MACE-MPA-0+D3(BJ) (machine-learned potential) run on PbSbS₂Br (100) surface (space group C2/m, No. 12), 6.8 Å film finished: surface energy = 0.43 J/m2
PET-OMat-S (machine-learned potential) run on Hf2Ni2Al (space group P4/mbm), (100) surface, 3.5 Å film finished: surface energy = 2.07 J/m2
PET-OMat-S (machine-learned potential) run on B1 yttrium antimonide (110) surface, 8.7 Å film finished: surface energy = 0.99 J/m2
MACE-MPA-0 (machine-learned potential) run on SnZnAg₂O₄ (010) surface (space group C2/m, No. 12), 6.4 Å film finished: surface energy = 0.74 J/m2
PBE run on Ta2VCN2 (space group Amm2), (010) surface, 4.5 Å film finished: surface energy = 3.16 J/m2
PBE+D3 run on BeCdSn2P4 (space group I-4), (100) surface, 11.3 Å film (remark: doubtful: it includes the strain energy of another functional's geometry) finished: surface energy = 0.97 J/m2
MACE-MPA-0 (machine-learned potential) run on rock-salt InN (space group Fm-3m), (001) surface, 4.7 Å film finished: surface energy = 0.70 J/m2
PBEsol run on zincblende beryllium telluride (110) surface, 6.0 Å film finished: surface energy = 0.55 J/m2
PBE run on NbKS₂ (112̄0) surface (space group P6₃/mmc, No. 194), 3.4 Å film (remark: doubtful: it includes the strain energy of another functional's geometry) finished: surface energy = 0.69 J/m2
PBEsol run on In₂Hg (100) surface (space group I4/mmm, No. 139), 3.4 Å film finished: surface energy = 0.54 J/m2
r2SCAN run on rocksalt yttrium arsenide (001) surface, 5.8 Å film (remark: doubtful: it includes the strain energy of another functional's geometry) finished: surface energy = 0.74 J/m2
PBEsol run on orthorhombic NiTiSi (010) surface, 3.6 Å film finished: surface energy = 2.53 J/m2